DFT results

Compound & Case & Theory & Nearest-neighbor Nb-As distance (charge state +2) [angstrom] & Nb off-site displacement, q = +2 [angstrom] & Nearest-neighbor Nb-As distance (charge state +1) [angstrom] & Nb off-site displacement, q = +1 [angstrom] & Nearest-neighbor Nb-As distance (charge state 0) [angstrom] & Nb off-site displacement, q = 0 [angstrom] \\
\hline
CuAu-ordered GaAlAs2 & Nb-for-Al substitution (Nb_Al), an ordered alloy & DD-RSH-CAM & 2.46 & 0.03 & 2.50 & 0.03 & 2.53 & 0.02 \\